{"formula": "Fr₄TlF₅", "sg": "No. 79", "case": "oxygen-for-fluorine substitution (5-fold site), 1 of 15 replaced", "xc": "HISS", "remark": "doubtful", "calculated largest eigenvalue gap in the neighborhood of the Fermi level [eV]": 3.174}
{"formula": "LiNbO3-type LiUO₃", "case": "(112̄0)-oriented surface, d_slab = 8.1 Å", "xc": "PBEsol+SOC", "remark": "doubtful: differences from other cells or methods may come from unequal k-meshes, smearings or other settings", "maximum site-projected spin moment [μB]": 0.780, "largest orbital moment magnitude on any atom [μB]": 0.877}